DFT results

| Crystal | Symmetry | System | Method | Remark | Electron affinity χ [eV] | experiment |
|---|---|---|---|---|---|---|
| As2Ga3P | - | (010) surface slab, about 10 Å thick ({10-10} on the underlying hexagonal axes) | DFT (PBEsol) | - | 3.95 | - |
| Li2NaSb | Fm-3m, no. 225 | (110) face, 21.5 Å film | r2SCAN+rVV10 | - | 2.63 | - |
| Cs2Po5 | C2/m, no. 12 | (001) face, 5.3 Å film | HSE06 hybrid DFT | - | 2.49 | - |
| CsAsF4 | C2 | (100) surface, 19.0 Å film | HSEsol+SOC | - | 1.55 | - |
| GeHfNi | F-43m, no. 216 | (110) face, 12.3 Å film | HSE06 hybrid DFT | - | 3.81 | - |
| Al3GaP2Sb2 | Cm, no. 8 | (010) face, 10.3 Å film | HSE06 hybrid DFT | - | 4.23 | - |
| Bi2F8Ni | - | neutral v_F (next to 2 Ni) in a sheet, 33-atom cell | HISS | - | 4.27 | - |
| mercuric sulfide | P4_2/mnm, no. 136 | (001) face, 12.5 Å film | HSEsol+SOC | - | 5.01 | - |
| GeSi2Sn3 | Cm, no. 8 | (010) face, 8.5 Å film, hydrogen-capped | HSE06 hybrid DFT | - | 3.26 | - |
| InAl2B2As5 | Cm | (010) surface, 3.8 Å film | DFT (PBEsol) | - | 4.18 | - |
| BrHHfSe | R3m, no. 160 | 2D form, 1 layer | BEEF-vdW | doubtful | 4.17 | - |
| indium sulphide | P2_1/m, no. 11 | (100) face, 12.4 Å film | DFT (PBEsol) | - | 5.72 | - |
| NiO4Ta | I4_1md, no. 109 | (110) face, 9.3 Å film | r2SCAN+rVV10 | - | 7.02 | - |
| N3Sc2Y | P2_1/m, no. 11 | (100) face, 11.3 Å film | r2SCAN meta-GGA | - | 2.60 | - |
| AgCaS3Y | P2_1/m, no. 11 | (001) face, 8.8 Å film | r2SCAN+SOC | - | 3.63 | - |
| chalcopyrite copper gallium selenide | - | (110) face, 5.9 Å film | LDA+U | - | 5.03 | CuGaSe2 (I-42d): electron affinity = 4 eV |